With r2SCAN, we obtain for Cd1 Pb1 Se4 Zn2 in I4̄, tetragonal a directional harmonic mean hole mass ⟨1/m_h*⟩⁻¹ of 0.694 mₑ.
With r2SCAN, we obtain for As1 In1 K1 in P1̄, triclinic a directional harmonic mean hole mass ⟨1/m_h*⟩⁻¹ of 0.746 mₑ.
With BEEF-vdW, we obtain for O6 Pb2 Sn1 Zr1 in R3, rhombohedral a directional harmonic mean hole mass ⟨1/m_h*⟩⁻¹ of 1.346 mₑ and a mixing energy relative to PbSnO₃ and PbZrO₃ in the R3c structure of -15.75 meV per atom.
Calculations on ZrSe2Br2 in P-1 with LDA yield a directional harmonic mean hole mass ⟨1/m_h*⟩⁻¹ of 1.543 mₑ.
Calculations on an isolated sheet of Cl1 Sb1 Se1 in P2₁/m, monoclinic (2-layer stack) with PBEsol+D3(BJ) yield a directional harmonic mean hole mass ⟨1/m_h*⟩⁻¹ of 1.229 mₑ.
Calculations on RbGaP in C2/m with r2SCAN yield a directional harmonic mean hole mass ⟨1/m_h*⟩⁻¹ of 0.430 mₑ.
With r2SCAN, we obtain for Br4 Cs2 Mg1 in I4/mmm, tetragonal a directional harmonic mean hole mass ⟨1/m_h*⟩⁻¹ of 1.246 mₑ.
Calculations on Ca1 O5 Te1 Zn1 in C2/c, monoclinic with r2SCAN (remark: doubtful) yield a directional harmonic mean hole mass ⟨1/m_h*⟩⁻¹ of 1.987 mₑ.
Calculations on an isolated sheet of Br4 Cr1 Li1 in P2/m, monoclinic (2-layer stack) with HSE06 yield a directional harmonic mean hole mass ⟨1/m_h*⟩⁻¹ of 0.858 mₑ and a largest single-site spin moment (m_max) of 3.031 μB.
Calculations on Ga2 Ge1 Se1 in I4̄2d, tetragonal with r2SCAN (remark: doubtful) yield a directional harmonic mean hole mass ⟨1/m_h*⟩⁻¹ of 0.132 mₑ.
Calculations on S6 Sn2 Zr1 in P3̄1m, trigonal with r²SCAN+D3(BJ) yield a directional harmonic mean hole mass ⟨1/m_h*⟩⁻¹ of 0.788 mₑ.
Calculations on As1 Ga6 P5 in P31m, trigonal with PBEsol yield a directional harmonic mean hole mass ⟨1/m_h*⟩⁻¹ of 0.231 mₑ, a Voigt–Reuss–Hill shear modulus of 50.67 GPa, a Young's modulus E in the Hill approximation of 126.1 GPa, an elastic stiffness coefficient c11 of 156.3 GPa and an elastic stiffness coefficient c12 of 52.20 GPa.
With HSE06, we obtain for Ge4 S1 Sn2 Te5 in Cm, monoclinic (remark: doubtful: the cells may differ in a second way, such as a distortion that only some of them made, so their differences needn't come from the stated change) a directional harmonic mean hole mass ⟨1/m_h*⟩⁻¹ of 0.691 mₑ.
Calculations on Cl6 Na2 Zr1 in R3̄, rhombohedral with r²SCAN+D3(BJ) yield a directional harmonic mean hole mass ⟨1/m_h*⟩⁻¹ of 1.281 mₑ.
With HLE17, we obtain for Ga4TeSe2S in Pm a directional harmonic mean hole mass ⟨1/m_h*⟩⁻¹ of 0.427 mₑ.
With GAM, we obtain for Li1 Na1 Pb2 S3 in Cm, monoclinic (remark: doubtful) a directional harmonic mean hole mass ⟨1/m_h*⟩⁻¹ of 1.570 mₑ.